When the transition state for the gas-phase abstraction reaction CoCl2 + CH3 → CoCl + CH3Cl (reaction in the triplet state) is calculated with ωB97X-D3(BJ), the unsigned imaginary frequency ν_i is 562 cm⁻¹, the Co···C separation in the additional bonding contact between the reactants is 1.99 Å, the Mayer bond order of the extra cobalt–carbon bond connecting the two reactant fragments is 0.58, the Co···H separation in the additional bonding contact between the reactants is 1.77 Å, the Mayer bond order of the extra cobalt–hydrogen bond connecting the two reactant fragments is 0.24 and the net charge of the first reactant fragment from Hirshfeld population analysis is -0.19 e.

When the transition state for the gas-phase protolysis reaction SiHCl3 + CH3OH → SiCl3OCH3 + H2 (singlet pathway) is calculated with ωB97X-D3(BJ), the unsigned imaginary frequency ν_i is 1343 cm⁻¹, the Si···H separation in the additional bonding contact between the reactants is 1.86 Å, the Mayer bond order of the extra silicon–hydrogen bond connecting the two reactant fragments is 0.19 and the net charge of the first reactant fragment from Hirshfeld population analysis is -0.17 e.

When the transition state of the gas-phase ligand exchange Pt(CH3)2(cod) + Si2H6 → PtH(CH3)(cod) + CH3SiH2SiH3 (singlet path, step 2 of 2; cod: 1,5-cyclooctadiene) is calculated with ωB97X-D3(BJ), the unsigned imaginary frequency ν_i is 73 cm⁻¹, the Pt···Si separation in the additional bonding contact between the reactants is 2.40 Å, the Mayer bond order of the extra platinum–silicon bond connecting the two reactant fragments is 0.52 and the net charge of the first reactant fragment from Hirshfeld population analysis is 0.17 e.

We ran ωB97X-D3(BJ) on the transition state for the gas-phase protolysis reaction SiH(CH3)3 + CH3OH → Si(CH3)3(OCH3) + H2 (singlet pathway) and found that its unsigned imaginary frequency ν_i is 895 cm⁻¹, its Si···H separation in the additional bonding contact between the reactants is 1.99 Å, its Mayer bond order of the extra silicon–hydrogen bond connecting the two reactant fragments is 0.16 and its net charge of the first reactant fragment from Hirshfeld population analysis is -0.11 e.